First-principles data

We ran r²SCAN on cubic ZrN (zirconium nitride) (space group Fm3̄m, cubic) (under a constant hydrostatic tension of 2 GPa, in tension along [111], other stresses relaxed, stress and strain counted from the hydrostatic state) (remark: past the first instability in r2SCAN) and found that its transverse strain perpendicular to the loading direction and to [11̄0] at 35% tensile strain is -3.9 %, its transverse strain perpendicular to the loading direction and to [11̄0] at 37.5% tensile strain is -3.8 %, its transverse strain perpendicular to the loading direction and to [11̄0] at 40% tensile strain is -3.7 %, its transverse strain perpendicular to the loading direction and to [11̄0] at 42.5% tensile strain is -3.8 %, its transverse strain perpendicular to the loading direction and to [11̄0] at 45% tensile strain is -3.8 % and its transverse strain perpendicular to the loading direction and to [11̄0] at 47.5% tensile strain is -4.0 %. We ran r²SCAN on an ordered alloy with Sb on 1 of 16 W sites in W (space group Im-3m) (neutral W15Sb cell of symmetry Pm-3m, in tension along [100], other stresses relaxed) and found that its [010] lateral strain at a longitudinal tensile strain of 15% is -4.8 % and its [010] lateral strain at a longitudinal tensile strain of 17.5% is -5.7 %.